Q: What does r2SCAN+rVV10 give for a single Ni atom adsorbed on Al(100)?
A: The distance to the nearest Al atom (at the easiest hop's saddle) is 2.28 Å, the height above the clean surface's outermost atom (at the easiest hop's saddle) is -0.43 Å and the magnitude of its Hirshfeld spin moment (at the easiest hop's saddle) is 0.00 μB.